Computed values

Crystal	Symmetry	Case	Theory	Remark	Result
Hf₃Ta₃BC₅	Cm, No. 8	under biaxial strain of +1.6% in the (001) plane	PET-OMat-S (machine-learned potential)	-	strain energy E_s 10.21 meV/atom; mean in-plane stress σ_∥ (positive = tensile) 8.392 GPa
α-B	-	uniaxial [11̄00] strain of +1.5%, laterally clamped	CHGNet 0.3.0 (machine-learned potential)	-	strain energy E_s 1.207 meV/atom; uniaxial stress (tension positive) 2.615 GPa
rock-salt HfC	Fm-3m	+0.5% biaxial strain in the (001) plane	SevenNet-0 (machine-learned potential)	-	strain energy E_s 1.163 meV/atom; mean in-plane stress σ_∥ (positive = tensile) 2.925 GPa
YSc2InN4	I-4m2	-2% biaxial strain in the (001) plane	DFT (PBE)	-	strain energy E_s 11.68 meV/atom; mean in-plane stress σ_∥ (positive = tensile) -7.537 GPa
In₂Ga₂SeTe₃	Fmm2, No. 42	uniaxial [010] strain of +4.5%, laterally clamped	SevenNet-l3i5 (machine-learned potential)	-	strain energy E_s 5.866 meV/atom; uniaxial stress (tension positive) 1.270 GPa
Au₂Ag₇Sn₃	Amm2, No. 38	+1.2% [010]/[100] shear strain	DFT (PBEsol)	-	strain energy E_s 0.032 meV/atom; shear stress σ_s -0.009 GPa
Hf₄AuAgAl₆	C2/m, No. 12	under biaxial strain of +2% in the (001) plane	MACE-MPA-0 (machine-learned potential)	-	strain energy E_s 11.55 meV/atom; mean in-plane stress σ_∥ (positive = tensile) 5.038 GPa
ZrTi₃O₈	Cm, No. 8	under biaxial strain of -2% in the (100) plane	MACE-MPA-0+D3(BJ) (machine-learned potential)	-	strain energy E_s 8.215 meV/atom; mean in-plane stress σ_∥ (positive = tensile) -5.196 GPa
Ga2InAl2N5	R3m	-1% biaxial strain in the (0001) plane	SevenNet-l3i5 (machine-learned potential)	-	strain energy E_s 3.151 meV/atom; mean in-plane stress σ_∥ (positive = tensile) -5.207 GPa
GeSi₅	P3m1, No. 156	+1% uniaxial deformation along [0001]	Tersoff (force field)	-	strain energy E_s 1.045 meV/atom; uniaxial stress (tension positive) 1.642 GPa
zinc-blende GaN	F-43m	+2.4% biaxial strain in the (001) plane, other dimensions held	MACE-MPA-0 (machine-learned potential)	-	strain energy E_s 14.02 meV/atom; mean in-plane stress σ_∥ (positive = tensile) 7.720 GPa
CdZnW₂O₈	P2, No. 3	-1.5% uniaxial deformation along [010]	PET-OMat-S (machine-learned potential)	-	strain energy E_s 0.876 meV/atom; uniaxial stress (tension positive) -1.551 GPa
BaSrHf₂O₆	Pmm2, No. 25	ε_biax = +3% in the (100) plane, all other strains zero	DFT (PBE)	-	strain energy E_s 27.00 meV/atom
w-BN	P63mc	-3% biaxial strain in the (10-10) plane	r2SCAN meta-GGA	-	strain energy E_s 38.47 meV/atom; mean in-plane stress σ_∥ (positive = tensile) -36.08 GPa
CdSnO3	Cm	+2% biaxial strain in the (100) plane	DFT (PBE)	-	strain energy E_s 9.095 meV/atom; mean in-plane stress σ_∥ (positive = tensile) 5.452 GPa
ZrSiO₄	I4₁/amd, No. 141	under biaxial strain of -0.75% in the (001) plane	rigid-ion Morse (force field)	-	strain energy E_s 2.189 meV/atom; mean in-plane stress σ_∥ (positive = tensile) -4.341 GPa
Co₂HfGa₂	I4/mmm, No. 139	+1% uniaxial deformation along [001]	SevenNet-l3i5 (machine-learned potential)	-	strain energy E_s 0.238 meV/atom; uniaxial stress (tension positive) 0.532 GPa
Cd₄SeTe₃	R3m, No. 160	ε_biax = +3% in the (101̄0) plane, all other strains zero	DFT (PBEsol)	-	strain energy E_s 15.74 meV/atom; mean in-plane stress σ_∥ (positive = tensile) 2.586 GPa
HfTiZr2O8	I-42m	+0.75% biaxial strain in the (001) plane	PBEsol+U	-	strain energy E_s 1.918 meV/atom; mean in-plane stress σ_∥ (positive = tensile) 3.698 GPa
WMoS4	-	sheet, +1% uniaxial strain along a shortest lattice vector	Stillinger-Weber (force field)	-	strain energy E_s 0.957 meV/atom; uniaxial stress (tension positive) 1.080 N/m
NaCoZr₂F₁₁	C2/m, No. 12	+2% uniaxial deformation along [010]	DFT (PBEsol)	doubtful	strain energy E_s 2.094 meV/atom
cubic LaAlO₃	-	-1.6% uniaxial deformation along [111]	r2SCAN meta-GGA	-	strain energy E_s 3.757 meV/atom; uniaxial stress (tension positive) -6.701 GPa
rocksalt AlN	-	uniaxial [111] strain of +2%, laterally clamped	SevenNet-l3i5 (machine-learned potential)	-	strain energy E_s 6.423 meV/atom; uniaxial stress (tension positive) 12.15 GPa
Zr2GeSiO8	I-4	+1.2% uniaxial strain along [110]	PW91	-	strain energy E_s 1.259 meV/atom; uniaxial stress (tension positive) 3.219 GPa
Mg₂Pt	P6₂22, No. 180	under biaxial strain of -1% in the (101̄0) plane	PET-OMat-S (machine-learned potential)	-	strain energy E_s 1.834 meV/atom; mean in-plane stress σ_∥ (positive = tensile) -1.544 GPa
Ba₂ZrTiO₆	P4/mmm, No. 123	+0.8% uniaxial deformation along [001]	MACE-MPA-0 (machine-learned potential)	-	strain energy E_s 0.663 meV/atom; uniaxial stress (tension positive) 1.833 GPa
pyrite-type CdS₂	Pa3̄, No. 205	+2% uniaxial deformation along [111]	PET-OMat-S (machine-learned potential)	-	strain energy E_s 1.765 meV/atom; uniaxial stress (tension positive) 1.289 GPa
Hf₂S₃Se	-	sheet, uniaxial strain of +1.5% in the sheet plane, transverse to the shortest primitive vector	PET-OMat-S+D3(BJ) (machine-learned potential)	-	strain energy E_s 1.934 meV/atom; uniaxial stress (tension positive) 1.079 N/m
Ba₂CaOsO₆	Fm3̄m, No. 225	ε_biax = +2.25% in the (111) plane, all other strains zero	PET-OMat-S (machine-learned potential)	-	strain energy E_s 11.04 meV/atom; mean in-plane stress σ_∥ (positive = tensile) 4.895 GPa
HfTaMoSi₆	P2, No. 3	under biaxial strain of +2.4% in the (100) plane	DFT (PBEsol)	doubtful	strain energy E_s 22.43 meV/atom
Nb6WC2N5	P3m1	+1% biaxial strain in the (0001) plane	PW91	doubtful: it includes the strain energy of another functional's geometry	strain energy E_s -5.504 meV/atom
In₂PAs	P4̄m2, No. 115	under biaxial strain of -1.5% in the (001) plane	DFT (PBE)	-	strain energy E_s 3.320 meV/atom; mean in-plane stress σ_∥ (positive = tensile) -1.207 GPa